Within r²SCAN, Ag4MgNi3O8 (R-3m) is found to have a ΔEf of -1.02 eV/atom.
cubic Pd2TiMg (No. 225) was studied in r²SCAN, where its ΔEf equals -0.61 eV/atom.
tetragonal Mn7Ge2Si (No. 139) was studied in r²SCAN, where its ΔEf equals -0.22 eV/atom.
Within r²SCAN, hexagonal Pd6RhCa (No. 194) is found to have a ΔEf of -0.23 eV/atom.
Within GGA-PBEsol, V5W4S (Amm2) is found to have a ΔEf of -0.26 eV/atom.
Within HSEsol, monoclinic Cs20As4TeS15F8 (No. 8) is found to have a ΔEf of -1.52 eV/atom.
Within r²SCAN, tetragonal Sn2Ti2La2C (No. 139) is found to have a ΔEf of -0.79 eV/atom.
Y2AuAl (Fm-3m) was studied in r²SCAN, where its ΔEf equals -0.63 eV/atom.
triclinic Sn3CoO7 (No. 2) was studied in r²SCAN, where its ΔEf equals -1.68 eV/atom.
Within r²SCAN, rhombohedral IrLa2 (No. 166) is found to have a ΔEf of -0.69 eV/atom.
Cs6GaAl3As2Se6 (P21) was studied in r²SCAN+rVV10, where its ΔEf equals -1.18 eV/atom.
Within r²SCAN, trigonal Sn2Hf6ScN6 (No. 164) is found to have a ΔEf of -1.57 eV/atom.